Simulation summary

compound & space group & method & real part of the dielectric function at 633 nm & imaginary part of the dielectric constant at a wavelength of 633 nm \\
\hline
trigonal V$_{2}$CSe$_{2}$ & P$\bar{3}$m1, No. 164 & r²SCAN+rVV10 & 12 & 16 \\
rhombohedral GaIr$_{2}$MgSc$_{4}$ & R$\bar{3}$m, No. 166 & r²SCAN & 1.0 & 12 \\
monoclinic SnGa$_{6}$Zn$_{2}$ & C2/m, No. 12 & r²SCAN & -39 & 33 \\
Ti6Nb5Pt & Immm & r²SCAN & -6.0 & 23 \\
orthorhombic SnAl$_{2}$Pt$_{2}$RhY$_{3}$ & Amm2, No. 38 & r²SCAN & 3.6 & 17 \\
CaPtInGa & C2/m & r²SCAN & -2.5 & 16 \\
rhombohedral Zr$_{4}$LaS$_{8}$ & R$\bar{3}$m, No. 166 & r²SCAN & 6.2 & 0.55 \\
tetragonal TiZr$_{8}$ & I4/mmm, No. 139 & r²SCAN & -6.2 & 18 \\
cubic Al$_{12}$PtLa$_{4}$ & Im$\bar{3}$m, No. 229 & r²SCAN & -2.9 & 27 \\
Fe$_6$IrPt & P4/mmm & r²SCAN & -4.4 & 21 \\
orthorhombic Rh$_{6}$ZrMg$_{5}$ & Cmmm, No. 65 & r²SCAN & -2.9 & 17 \\
rhombohedral In$_{4}$AuPd$_{2}$Rh & R$\bar{3}$m, No. 166 & r²SCAN & -5.8 & 12 \\
triclinic PdTi$_{6}$N & P$\bar{1}$, No. 2 & r²SCAN & -1.6 & 22 \\
rhombohedral TlZn$_{4}$P$_{3}$ & R$\bar{3}$m, No. 166 & r²SCAN & 17 & 2.7 \\
orthorhombic MoTi & Imma, No. 74 & r²SCAN & 2.8 & 29 \\
trigonal Ti$_{2}$CTe$_{2}$ & P$\bar{3}$m1, No. 164 & r²SCAN+rVV10 & 8.0 & 13 \\